DFT results

According to rev-vdW-DF2, the NH3 adsorbate layer on the N termination of ε-TaN(10-11) (1.12 nm² cell) has a work function for an areal density of 5.4 adsorbates per nm² of 2.01 eV and an average QTAIM (Bader) charge per adsorbate at 5.4 nm⁻² of -0.05 e. At the PBEsol + Landauer transport level, the hcp Ru(0001) / C54 TiSi2(001) junction (listed from the bottom up, matched at 3:1 surface cells, strained by up to 1%, close-packed rows parallel, with a the shortest axis and c the longest) (remark: the same calculation in r2SCAN missed its lab check on sharp joins of pure metals; an idealized interface) shows an AR of 1.63 fΩ m², a mean probability of electron backscattering into the lower Ru for incidence from that side of 79.1 %, a mean interface reflection probability for electrons from the upper TiSi2 of 34.7 % and a Landauer conductance per unit area of 0.3483 ×10¹⁵ S/m². According to r2SCAN + Boltzmann transport with a constant mean free path, V2H [I41/amd, tetragonal] (r2SCAN structure) (remark: not checked against measurements) has an orbital contribution to the transverse MR ratio (3-axis avg., B·λ = 100 T·nm) of 1.6 %, an orbital contribution to the transverse MR ratio (3-axis avg., B·λ = 1000 T·nm) of 39 %, a longitudinal orbital magnetoresistance Δρ/ρ at Bℓ = 100 T nm, averaged over three axes of 0.78 % and a longitudinal orbital magnetoresistance Δρ/ρ at Bℓ = 1000 T nm, averaged over three axes of 13 %. At the TASK level, a Si dangling bond (backed by two Si and one O) with P in place of the Si near the interface of La-doped HfO2/SiO2 on Si(001) (0.4 Å into the Si from interface 4, the lower (001) face of Si against SiO2) (remark: one site in one model; shallow levels aren't counted) shows a charge state stable for all Fermi levels in the Si band gap of 0.00 e. At the PBE0-D3(BJ)//ωB97X-D3(BJ) level, dissociative attachment (e + RuO → Ru⁻ + O, gas phase) (remark: not checked against measurements; an atom's spin-orbit lowering may be too small) shows a thermochemical reaction threshold ΔE(0 K) of 3.89 eV. According to ωB97M-V/SMD//B3LYP-D4, the aqueous cleavage of the Si-F bond of Si(OSiH3)3-F (a cluster model of fluorinated SiO2) by OH⁻ (3 further explicit waters, etchant at 1 mol/L, associative path) (remark: this method missed its lab check) has an electronic energy of the pre-reaction complex with respect to the separated reactants of -38.8 kJ mol⁻¹, an electronic energy of the intermediate (IM, adduct) relative to the separated-reactant asymptote of -116.3 kJ mol⁻¹, an E_el(TS2, Si–F cleavage) − E_el(separated reactants) of -103.3 kJ mol⁻¹ and an E_el(product complex) − E_el(separated reactants) of -108.2 kJ mol⁻¹. According to HSE06 on r2SCAN geometries, an O atom (bonded to 1 Ga and 2 Zn; 3.32 Å from the defect) at interstitial H (charge +1; as a hydroxyl; nearest metals Zn at 2.3 Å, Ga at 2.5 Å, In at 2.6 Å, Zn at 2.8 Å and In at 2.9 Å) in low-density amorphous structure of InGaZnO4 at 5.53 grams per cubic centimetre (remark: such values missed their lab check; a learned potential made the glass) has a ¹⁷O quadrupole coupling constant (C_Q) of 4.98 MHz. At the r2SCAN+rVV10 level, a t-HfO2 (112) slab in vacuum (P42/nmc, 8 cation layers) (indexed on a 3.6 × 3.6 × 5.2 Å cell, with 3 H2O taken up on each face per 36 Å² cell) (remark: not checked against measurements; it may have no barrier to the lower form; only metastable) shows a layer-averaged bond length for cation layer 1 (layer 1 outermost, both faces averaged) of 2.075 Å, a layer-averaged bond length for cation layer 2 (layer 1 outermost, both faces averaged) of 2.123 Å, a layer-averaged bond length for cation layer 3 (layer 1 outermost, both faces averaged) of 2.133 Å and a layer-averaged bond length for cation layer 4 (layer 1 outermost, both faces averaged) of 2.121 Å. According to HSE06 on r2SCAN geometries, an H atom (neighbours Ga at 1.55 Å (which has 3 O); nearest O at 2.55 and 2.68 Å) at interstitial H (charge -1; as H on metal; nearest metals Ga at 1.5 Å, In at 3.0 Å, In at 3.0 Å, Ga at 3.1 Å and Ga at 3.2 Å) in a-InGaO (In:Ga = 1:2) (remark: such values missed their lab check, which had only other elements; a learned potential made the glass; usually not the lowest form at this charge) has a ²H quadrupolar coupling constant (C_Q) of 0.083 MHz and a η (EFG) of 0.03. According to HISS, one added water molecule (whole or as two hydroxyls) in amorphous In-Ga oxide (In:Ga = 1:1) (at a site beside a void where it rests at charge 0 as two hydroxyls, with O bonded to In at 2.16 Å, In at 2.31 Å, In at 2.50 Å, and O bonded to Ga at 1.95 Å, In at 2.35 Å, In at 2.38 Å) (remark: a learned potential made the glass; not checked against measurements, and a related check on crystals missed; one site in one model) has an energy of two hydroxyls relative to the intact molecule of -0.42 eV. At the ωB97M-V with measured sublimation enthalpies and rev-vdW-DF2's formation energy of the solid level, the reaction Ti(N(CH3)2)3Cp(g) + 2 Al(CH3)2Cl(g) + 15/2 H2(g) → TiAl(s) + Al(CH3)Cl2(g) + 3 HCN(g) + 11 CH4(g) (remark: this method missed its lab check) shows a heat of reaction at 298 K (ΔH) of -3.44 eV. At the scalar-relativistic LDA level, an isolated pair of neutral Ne and Zr atoms (lowest electronic state found, classical scattering by the repulsive part of the potential, by centre-of-mass energy) (remark: not checked against measurements) shows a momentum transfer cross-section σ_mt at a collision energy of 100 eV of 3.04 Å², a momentum transfer cross-section σ_mt at a collision energy of 300 eV of 1.76 Å², a momentum transfer cross-section σ_mt at a collision energy of 1000 eV of 0.892 Å² and a momentum transfer cross-section σ_mt at a collision energy of 3000 eV of 0.406 Å². At the r2SCAN-D4//PBE0-D3(BJ) level, the gas-phase reaction [Zn(SiH3)2]2 → 2 Zn(SiH3)2 (remark: not checked against measurements) shows a dissociation enthalpy ΔH at 298 K of 42.1 kJ mol⁻¹. At the harmonic transition-state theory on rev-vdW-DF2 level, the formation of MoF2* and F* from MoF3* on the Mo/N-terminated β-Mo2N(001) slab (remark: this method missed its lab check on barriers) shows a base-10 logarithm of the forward reaction rate constant in s⁻¹ at 200 °C of 7.5, a base-10 logarithm of the forward reaction rate constant in s⁻¹ at 300 °C of 8.4, a base-10 logarithm of the forward reaction rate constant in s⁻¹ at 400 °C of 9.1 and a log10 of the reverse rate constant in s⁻¹ at 300 °C, per site at unit coverages of 8.3. According to PBE0-D3(BJ)//ωB97X-D3(BJ), the gas-phase dissociative electron attachment e⁻ + Ti(SiH3)4 → Ti(SiH3)3⁻ + SiH3 (remark: not checked against measurements) has a thermochemical reaction threshold ΔE(0 K) of -0.98 eV. At the RPBE ΔSCF on r2SCAN+rVV10 geometries level, an N atom (bonded to N and O) of intact adsorbed N2O on bare CoSi2(111), ending in a Si-Co-Si trilayer (coverage 0.91 per nm²) (remark: not checked against measurements; at best metastable, as a reacted form is lower) shows a core-level N 1s binding-energy shift (relative to N bonded to N and O in gaseous N2O, after adding the adsorbate-free surface's work function) of -7.64 eV. At the r2SCAN on r2SCAN+rVV10 geometries level, a surface Si atom (bonded to 4 Ni, and to O of the adsorbate; 0.1 Å above the adsorbate-free surface's top heavy atom) beside reacted NO (split into N (on Ni and Si) and O (on Si)) on pristine NiSi(010) in the Pnma setting with b as the smallest lattice parameter (coverage 0.89 per nm²) (remark: the thin slab distorts; the surface is metastable, as it has a lower form; other products may be lower) shows a Q_Bader of Si (ground state) of 1.18 e and a q_Bader(Si) with the core hole (hole charge included) of 0.50 e. At the scalar-relativistic CCSD(T) level, the indium–bismuth neutral-atom pair in isolation (lowest electronic state found, classical scattering by the repulsive part of the potential, by centre-of-mass energy) (remark: not checked against measurements) shows a momentum transfer cross-section σ_mt at a collision energy of 100 eV of 5.89 Å² and a momentum transfer cross-section σ_mt at a collision energy of 300 eV of 3.94 Å². At the HSE06 level, Pca2₁ ZrO2 with 3.12% Al on cation sites and 1.56% F on anion sites (stress-free, one quasi-random Zr31AlO63F cell) (remark: not checked against measurements) shows a polycrystalline bulk modulus in the Hill approximation of 199 GPa and a modulus of rigidity (Hill average) of 103 GPa. According to harmonic transition-state theory on RPBE//rev-vdW-DF2, the dissociation of adsorbed CH3F into adsorbed CH3 and F on the Al/Rh-terminated RhAl(110) surface has a log10 of the reverse rate constant in s⁻¹ at 300 °C, per site at unit coverages of -1.1 and a log10 of the reaction probability per gas-surface collision at 300 °C of -8.9. At the transition-state theory on r2SCAN+rVV10 level, the reaction [C4H7O]* + Ru(EtCp)2 → EtCp* + [C4H7O]Ru(EtCp)* (Ru(EtCp)2 = bis(ethylcyclopentadienyl)ruthenium) at a full inhibitor layer of butanal (bound by butanal → C4H7O* + ½ H2; 5.6 per nm²) on clean TiN(100) surface (1.78 nm² cell, gas at 10 Pa) (remark: not checked against measurements; a structure isn't fully relaxed; from a constrained structure, not a true saddle; with estimated vibrations) shows a base-10 logarithm of the Arrhenius A factor for reaction from the adsorbed precursor state in s⁻¹ at 250 °C of 13.5 and a log10 of the surface reaction rate constant relative to the adsorbed state, k in s⁻¹, T = 250 °C of -59.3. According to rev-vdW-DF2 on r2SCAN+rVV10 geometries, the reaction B-N + HF → B-F + H-N of one molecule with one B-N bond in a-BN (sp²) (at one 1.51 Å bond picked for a low product, with the attacked B bonded to 3 N, and the leaving N to 3 B at angles of 105° and 135° to the bond) (remark: the same calculation in r2SCAN+rVV10 missed its lab check on reaction energies; the glass is a bond-switching model; the molecule splits at another bond first) has a product-state energy with the free molecule plus empty glass as the zero of energy (negative = more stable) of -3.54 eV. According to r²SCAN, Ba/Mo co-doped tetragonal ZrO2 (P42/nmc) with 6.25% Ba and 6.25% Mo on the cation sites (stress-free, one quasi-random Zr28Ba2Mo2O64 cell) (remark: not checked against measurements; the tetragonal cell is distorted, and is tetragonal only on average) has a min(a_pc, b_pc, c_pc) of 5.153 Å, an intermediate pseudocubic lattice parameter of 5.181 Å and a longest pseudocubic lattice constant of 5.272 Å. According to optB88-vdW//r2SCAN+rVV10, the reaction PhPO3H2 → C6H6O3P* + H* (by O-H scission; PhPO3H2 = phenylphosphonic acid) on bare Ru(0001) (1.01 nm² cell) (remark: not checked against measurements) has a ΔE_rxn (separated reactants → adsorbed products) of -4.09 eV. According to scalar-relativistic r2SCAN, an isolated pair of neutral Ar and Ag atoms (lowest electronic state found, spin-unrestricted) has an expectation value of S² at a separation of 2 Å of 0.75, an expectation value of S² at a separation of 2.2 Å of 0.75, an expectation value of S² at a separation of 2.4 Å of 0.75, an expectation value of S² at a separation of 2.6 Å of 0.75, an expectation value of S² at a separation of 2.8 Å of 0.75 and an expectation value of S² at a separation of 3 Å of 0.75. According to r2SCAN+rVV10, the band of the bend of OH bonded to Si (mixed with the Si-O stretch of OH bonded to Si; the higher in wavenumber of 2 such; one mode per cell) at the reacting site before the step O-H* + O-HfCl3* → (O)2HfCl2* + HCl (earlier: HfCl4 binds at O-H and loses Cl as HCl) on amorphous SiO2 with a surface OH density of 4.1 nm⁻² (1.5 nm² cell) (remark: one small patch, and a learned potential made the glass) has a contrib. of named motion to band of 56 %. At the r²SCAN level, interstitial B at the coincidence interface of Al3Sc(111) with N-terminated WC-type TaN(0001) (most stable site, one solute atom per 0.87 nm², matched at 1:4 surface cells, rotated by 0°, TaN strained by -1.6% and -1.6%) (remark: an idealized interface, with no sites tried inside the TaN) shows a nearest Al neighbour distance from the B solute of 2.04 Å, a nearest Sc neighbour distance from the B solute of 2.63 Å and a Voronoi cell volume of the B solute of 11.7 Å3. At the r2SCAN+rVV10 level, the reaction Al(CH3)3(g) → Al(CH3)2* + CH3* (dissociative adsorption; Al(CH3)2 goes to the C atom and CH3 to the Si atom) at an atom of a step's edge and the lower terrace's nearest (bare C and bare Si) on stepped 4H-SiC(0001) surface with bilayer steps, H-terminated except at the reaction site (2.62 nm² cell) (remark: not checked against measurements) shows an adsorption energy prior to reaction, negative for binding of -0.45 eV and an energy of reaction, from isolated reactants to product of -3.72 eV. According to HSE06, a tungsten-on-titanium substitution (WTi) in rutile TiO2 [P42/mnm, tetragonal] (charge +1, spin 1/2, about D2h symmetry, nucleus: Ti with 6 O at 1.93 to 1.99 Å, 2.98 Å from the atom with the most spin, mean of 2 alike) (remark: hardly checked against measurements for such a metal) has a ⁴⁷Ti principal hyperfine coupling constant (smallest in magnitude) of -7.94 MHz, a principal titanium-47 hyperfine parameter of intermediate magnitude of -8.06 MHz, a ⁴⁷Ti principal hyperfine coupling constant (largest in magnitude) of -8.67 MHz and a core contribution to A_iso(⁴⁷Ti) of 1.89 MHz. According to B2GP-PLYP-D3(BJ)//ωB97X-D3(BJ), gaseous CF3CHFCHF2 (name: 1,1,1,2,3,3-hexafluoropropane) has a VIE of 13.03 eV and an AIE of 11.84 eV. According to PBE0-D3(BJ), the gas-phase reaction SiBr(CH3)3 → Si(CH2)(CH3)2 + HBr (remark: not checked against measurements) has a reaction enthalpy Δ_rH at T = 298 K of 327.6 kJ mol⁻¹ and an entropy change of the reaction at 298 K and 1 bar of 150 J/(mol K). At the HSE06 on r2SCAN geometries level, heavily doped Ge (Fd-3m) with N substituting for 1.85% of the host atoms (8.1×10²⁰ cm⁻³) (periodic array of neutral dopants, at the undoped r2SCAN lattice, no spin-orbit coupling, conduction band edge taken at L) (remark: not checked against measurements; its carriers are neither clearly free nor bound; the conduction band edge is ill-defined) shows a shift of the lowest split CBM level upon doping of -0.761 eV, a spectral weight (split conduction band edge, lowest level) of 31 %, a shift with doping of the next-to-lowest level of the split conduction band minimum (CBM) of 0.222 eV and a spectral weight of the first excited sublevel of the split conduction band minimum (CBM) of 66 %.